First-principles data

* tetragonal CrRhPd6 [P4/mmm]: PBEsol+DMFT largest long-lived d-shell local moment in the paramagnetic state 4.031 μ_B, largest instantaneous d-shell magnetic moment 4.174 μ_B
* tetragonal Co2B [I4/mcm], -1.2% biaxial strain parallel to (001): PBEsol+DMFT largest long-lived d-shell local moment in the paramagnetic state 0.415 μ_B, largest instantaneous d-shell magnetic moment 1.476 μ_B, m*/m_band 1.719
* MoNi3 [P63/mmc]: PBEsol+DMFT largest long-lived d-shell local moment in the paramagnetic state 0.242 μ_B, largest instantaneous d-shell magnetic moment 1.799 μ_B, m*/m_band 1.338
* cubic VReFe4 [F-43m]: PBEsol+DMFT largest long-lived d-shell local moment in the paramagnetic state 0.931 μ_B, largest instantaneous d-shell magnetic moment 2.025 μ_B, m*/m_band 2.114
* orthorhombic RuWO5 [Amm2], -0.75% biaxial strain parallel to (100): PBEsol+DMFT largest long-lived d-shell local moment in the paramagnetic state 0.203 μ_B, largest instantaneous d-shell magnetic moment 1.545 μ_B, m*/m_band 1.206
* monoclinic Cr3Pt7 [C2/m]: PBEsol+DMFT largest long-lived d-shell local moment in the paramagnetic state 3.590 μ_B, largest instantaneous d-shell magnetic moment 3.818 μ_B
* CrCo5 [P4/mmm]: PBEsol+DMFT largest long-lived d-shell local moment in the paramagnetic state 0.639 μ_B, largest instantaneous d-shell magnetic moment 2.017 μ_B, m*/m_band 1.871
* tetragonal MnPt7 [I4/mmm]: PBEsol+DMFT largest long-lived d-shell local moment in the paramagnetic state 3.945 μ_B, largest instantaneous d-shell magnetic moment 4.053 μ_B
* tetragonal V2Mn [I4/mmm]: PBEsol+DMFT largest long-lived d-shell local moment in the paramagnetic state 0.113 μ_B, largest instantaneous d-shell magnetic moment 1.874 μ_B, m*/m_band 1.232
* rhombohedral Mn3Sn2Se2 [R-3m], cell parameters taken from Mn3Sn2S2: PBEsol+DMFT largest long-lived d-shell local moment in the paramagnetic state 2.088 μ_B, largest instantaneous d-shell magnetic moment 2.673 μ_B
* orthorhombic FeNi7B4 [Cmm2], shear strain of +4.5% between the [001] and [010] directions: PBEsol+DMFT largest long-lived d-shell local moment in the paramagnetic state 0.992 μ_B, largest instantaneous d-shell magnetic moment 1.963 μ_B, m*/m_band 1.745
* cubic CoIn2 [Fm-3m], cell parameters taken from PdIn2: PBEsol+DMFT largest long-lived d-shell local moment in the paramagnetic state 0.551 μ_B, largest instantaneous d-shell magnetic moment 1.487 μ_B, m*/m_band 1.769
* orthorhombic Rh4AuMg3 [Cmmm]: PBEsol+DMFT largest long-lived d-shell local moment in the paramagnetic state 0.140 μ_B, largest instantaneous d-shell magnetic moment 1.078 μ_B, m*/m_band 1.255
* SrMg2Co4Si4 [I-42m], at 5 GPa: PBEsol+DMFT largest long-lived d-shell local moment in the paramagnetic state 0.092 μ_B, largest instantaneous d-shell magnetic moment 1.326 μ_B, m*/m_band 1.204
* orthorhombic MnRhNiAl [Pmmm], cell parameters taken from MnRhNiGa: PBEsol+DMFT largest long-lived d-shell local moment in the paramagnetic state 3.644 μ_B, largest instantaneous d-shell magnetic moment 3.784 μ_B
* orthorhombic LiMgFeO3 [Imm2]: PBEsol+DMFT largest long-lived d-shell local moment in the paramagnetic state 4.702 μ_B, largest instantaneous d-shell magnetic moment 4.729 μ_B
* tetragonal MnPt3 [P4/mmm]: PBEsol+DMFT (remark: not the ground state) largest long-lived d-shell local moment in the paramagnetic state 3.630 μ_B, largest instantaneous d-shell magnetic moment 3.782 μ_B
* orthorhombic Fe3B [Pnma], -1% biaxial strain parallel to (010): PBEsol+DMFT largest long-lived d-shell local moment in the paramagnetic state 1.177 μ_B, largest instantaneous d-shell magnetic moment 2.065 μ_B, m*/m_band 2.268
* C10H24Cu2N4O8 [P-1]: PBEsol+DMFT (remark: not the ground state) largest long-lived d-shell local moment in the paramagnetic state 0.820 μ_B, largest instantaneous d-shell magnetic moment 0.921 μ_B
* tetragonal LiNa2VSe4 [I-42m]: PBEsol+DMFT largest long-lived d-shell local moment in the paramagnetic state 0.000 μ_B, largest instantaneous d-shell magnetic moment 1.713 μ_B
* rhombohedral PtCo3Ni [R3m], ε_[010] = -1.5%, uniaxial: PBEsol+DMFT largest long-lived d-shell local moment in the paramagnetic state 1.028 μ_B, largest instantaneous d-shell magnetic moment 1.709 μ_B, m*/m_band 2.461
* rutile MoO2: PBEsol+DMFT (remark: doubtful: the cells may differ in a second way, such as a distortion that only some of them made, so their differences needn't come from the stated change) largest long-lived d-shell local moment in the paramagnetic state 1.637 μ_B, largest instantaneous d-shell magnetic moment 2.125 μ_B
* tetragonal FeTi2Si2 [P4/mbm], +1.5% biaxial strain parallel to (100): PBEsol+DMFT largest long-lived d-shell local moment in the paramagnetic state 0.679 μ_B, largest instantaneous d-shell magnetic moment 1.808 μ_B, m*/m_band 1.784
* FeCoNi [P3m1], on the lattice of RuCoNi: PBEsol+DMFT largest long-lived d-shell local moment in the paramagnetic state 1.903 μ_B, largest instantaneous d-shell magnetic moment 2.462 μ_B, m*/m_band 2.845